DFT results

HSE03 run on Ra2ScWO6 (#225), Ta dopant on a W site (Ta_W), on 1 of 4 sublattice sites finished: density of states N(E) averaged over approximately E_F ± 0.4 eV = 0.253 states/eV per atom
PBEsol+SOC run on TaRhNi4 (#216) finished: density of states N(E) averaged over approximately E_F ± 0.4 eV = 1.154 states/eV per atom
GGA-PBEsol run on La5Cu2Bi (#140), Y dopant on a La site (Y_La) (12-fold site), on 1 of 20 sublattice sites (remark: doubtful: the cells may differ in a second way, such as a distortion that only some of them made, so their differences needn't come from the stated change) finished: density of states N(E) averaged over approximately E_F ± 0.4 eV = 1.187 states/eV per atom
r²SCAN run on FeIrB (#43) finished: density of states N(E) averaged over approximately E_F ± 0.4 eV = 0.475 states/eV per atom, DOS spin polarization near E_F = -53.86 %, maximum local spin moment = 2.975 μB
HSE run on HfPdZn2 (#216) finished: density of states N(E) averaged over approximately E_F ± 0.4 eV = 0.311 states/eV per atom
WC run on Cs3Bi2 (#15), Sn dopant on a Bi site (Sn_Bi), 25% Sn substitution finished: density of states N(E) averaged over approximately E_F ± 0.4 eV = 0.819 states/eV per atom
HSE run on Sr2RuGaN (#123), neutral N antisite on the Ga site (N_Ga), supercell size: 30 atoms finished: density of states N(E) averaged over approximately E_F ± 0.4 eV = 0.391 states/eV per atom
GGA-PBEsol run on NiAu2Sb6 (#162), neutral Au-site vacancy (V_Au), supercell size: 27 atoms finished: density of states N(E) averaged over approximately E_F ± 0.4 eV = 0.461 states/eV per atom
GGA-PBEsol run on Mg6Pt5Au (P2/m), Ag substituting for Mg (next to 2 Au, 4 Mg and 6 Pt), 1 in 12 finished: density of states N(E) averaged over approximately E_F ± 0.4 eV = 0.231 states/eV per atom
GGA-PBEsol run on Ti3VTe6 (#148), neutral Te antisite on the Ti site (Te_Ti) (7-fold site), supercell size: 30 atoms finished: density of states N(E) averaged over approximately E_F ± 0.4 eV = 0.689 states/eV per atom, DOS spin polarization near E_F = 12.09 %, net μ_spin per cell = 4.872 μB, maximum local spin moment = 1.657 μB
r²SCAN run on In5S7 (C2/m) finished: density of states N(E) averaged over approximately E_F ± 0.4 eV = 0.146 states/eV per atom
HSE run on SrAu4Zn6 (P-6m2) finished: density of states N(E) averaged over approximately E_F ± 0.4 eV = 0.327 states/eV per atom
r²SCAN run on Sr4CaAl9 (#166), Ga dopant on an Al site (Ga_Al) (site 1 of 3), 11.1% Ga substitution finished: density of states N(E) averaged over approximately E_F ± 0.4 eV = 0.426 states/eV per atom
GGA-PBEsol run on CuFeSb (#166), Co dopant on a Fe site (Co_Fe), on 1 of 8 sublattice sites finished: density of states N(E) averaged over approximately E_F ± 0.4 eV = 0.768 states/eV per atom, DOS spin polarization near E_F = -34.76 %, net μ_spin per cell = 11.76 μB, maximum local spin moment = 1.811 μB
GGA-PBEsol run on Mn2AgSnSe4 (#121), Ga dopant on a Sn site (Ga_Sn), on 1 of 4 sublattice sites finished: density of states N(E) averaged over approximately E_F ± 0.4 eV = 0.244 states/eV per atom, net μ_spin per cell = 0.000 μB, maximum local spin moment = 3.908 μB
OFR2 run on Ca4RhPd3 (#123), neutral Pd-site vacancy (V_Pd) (site 1 of 3), supercell size: 32 atoms finished: density of states N(E) averaged over approximately E_F ± 0.4 eV = 0.377 states/eV per atom